DFT results

interstitial O near the interface of amorphous SiO2 on amorphous InGaZnO4 (model 2), 1.9 Å into the amorphous SiO2 from interface 2, bonded to 1 O at charge +1, bonded to 1 In + 1 Si at charge -2
functional: HSE06 hybrid DFT
remark: one site in one model; includes a wider rearrangement of the stack; the defect moves or rebonds away from this site; not converged with the cell's size; this method missed its lab check; includes rebonding
mass-weighted distortion ΔQ (0/-2): 27.9 amu^½ Å

low-cristobalite SiO<sub>2</sub>(101) (single-silanol coverage: 4.9 nm⁻²), band of the symmetric C-H stretch of CH3 bonded to C (3 modes per cell) at the reacting site after the step O-HfCl3* + tBuOH → O-HfCl2(OtBu)* + HCl (earlier: HfCl4 binds at O-H and loses Cl as HCl), 1.6 nm² cell
functional: r2SCAN+rVV10
remark: such values missed their lab check in r2SCAN+rVV10; the product may have lower forms
harmonic freq. (intensity-weighted avg.): 3010 1/cm
Morse estimate of the anharmonic vibrational wave number: 2883 1/cm
harmonic frequency with H replaced by D: 2163 1/cm

the reaction HCOOH* → CHOH* + O* on Mo(110) precovered with 2.7 N(CH3)2 per nm², 1.12 nm² cell
functional: harmonic transition-state theory on r2SCAN+rVV10//rev-vdW-DF2
remark: the same calculation in rev-vdW-DF2 missed its lab check on clean surfaces' barriers; the barrier may be too high, as the path starts above the reactants' lowest state; any barrier to entering the layer is left out
log10 γ (reaction probability per gas-phase collision with the surface, no blocking by the layer, 300 °C): 0.0

amorphous Y2Si2O7, reaction Si-O + NH3 → Si-NH2 + H-O of one molecule with one Si-O bond, at one 1.61 Å bond picked for a low transition state, with the attacked Si bonded to 4 O, and the leaving O to 1 Si and 2 Y at angles of 120° and 130° to the bond, at the transition state
functional: r2SCAN+rVV10
remark: a learned potential made the glass; other bonds change too; the attacked bond doesn't fully break; a higher saddle may lie on the way
QTAIM charge of the attacked Si center: 3.20 e
net Bader charge on the departing O: -1.45 e
Bader charge on the N atom of the molecule: -1.50 e
q<sub>Bader</sub>(transferred H): 0.63 e

InP (F-43m, cubic), ordered alloy with As substituting for 1 of 8 P atoms, neutral In8P7As cell of symmetry F-43m
functional: RPBE
average lattice parameter a referred to the host unit cell: 6.046 Å

V at the Cu(111)/TiN(111) coincidence interface with Ti-terminated TiN, one solute atom per 0.66 nm², matched at 4:3 surface cells, rotated by 30°, TiN strained by -2.4% and -2.4%
functional: r2SCAN meta-GGA
remark: not checked against measurements; an idealized interface, with no sites tried inside the TiN
solute binding energy at the most stable site relative to a substitutional site in bulk Cu, negative if bound: -0.43 eV

CF<sub>3</sub>CHO on Ir(100)
functional: optB88-vdW//rev-vdW-DF2
remark: the same calculation in rev-vdW-DF2 missed its lab check
surface binding energy of the adsorbate, E<sub>b</sub> (negative if bound): -1.38 eV
formation energy relative to H<sub>2</sub>O(g), CH<sub>4</sub>(g), HF(g) and H<sub>2</sub>(g): 3.30 eV

amorphous ternary oxide containing indium and gallium in a mole ratio of 2 to 1, H atom (of a hydroxyl; nearest O at 0.987 and 1.86 Å; its O has Ga at 1.90 Å (which has 5 O), In at 2.08 Å (5 O)) at interstitial H (charge +1; as a hydroxyl; nearest metals Ga at 2.5 Å, In at 2.7 Å, In at 2.8 Å, Ga at 3.1 Å and In at 3.1 Å)
functional: LAK on r2SCAN geometries
remark: such values missed their lab check, which had only other elements; a learned potential made the glass; includes a lasting rearrangement of the glass
NQCC C_Q for ²H: 0.227 MHz
quadrupolar asymmetry: 0.09

6-atom Mg cluster on bare C54-TiSi<sub>2</sub>(001), lowest form found, unreacted with the surface
functional: r2SCAN+rVV10
remark: this method missed its lab check; a larger cell may hold a lower, longer shape; rests on an intact structure that is metastable against reacting with the surface; the thin slab distorts; the surface is metastable, as it has a lower form
island binding energy per atom with respect to well-separated adatoms (> 0 if bound): 0.49 eV
binding energy of one atom to the rest of the adsorbed cluster, relative to an isolated adatom (positive if bound): 0.60 eV
formation energy per atom relative to the bulk metal: 0.08 eV
binding energy per atom relative to free atoms (positive = bound): 1.73 eV
fragmentation energy, N → 4 + 2 atoms, both fragments adsorbed: 0.76 eV
fragmentation energy, N → 3 + 3 atoms, both fragments adsorbed: 0.58 eV

bilayer of GaSe-type Ga2SSe (S-Ga-Ga-Se from the bottom) on GaSe-type Ga2SSe (Se-Ga-Ga-S from the bottom) sliding from AbbA BaaB to AbbA CbbC stacking, sites lettered from the bottom, anions in capitals
functional: optB86b-vdW
remark: not checked against measurements; sensitive to the choice of valence shells
interlayer binding energy (in AbbA CbbC stacking): 18.96 meV/Å²
interlayer slip barrier out of AbbA CbbC stacking: 17.27 meV per unit cell
sliding barrier per area (out of AbbA CbbC stacking): 1.470 meV/Å²
sliding barrier out of AbbA BaaB stacking: 13.52 meV per unit cell
peak interlayer shear stress (out of AbbA CbbC stacking): 350 MPa

the reaction Ta((CH3)3CN)(N(CH3)2)3(NH)* → Ta((CH3)3CN)(N(CH3)2)2(NH)* + N(CH3)2* on N-terminated ε-TaN(10-11)
functional: rev-vdW-DF2
Ta-N separation at the saddle point for the dissociating bond: 2.81 Å
absolute value of the transition-state imaginary frequency, frozen slab: 139 1/cm
Bader charge on the adsorbate in the transition state (net): -1.12 e
ZPE correction to the forward barrier: 0.00 eV

initially bare rutile GeO2(110), after replacing 0.9 O per nm² by 2 F each, reaction O(surface) + 2 HF(g) → 2 F(surface) + H2O(g), 1.07 nm² cell
functional: HSE06//r2SCAN+rVV10
remark: not checked against measurements; sensitive to the slab's thickness
mean reaction energy between zero coverage and this coverage: -1.38 eV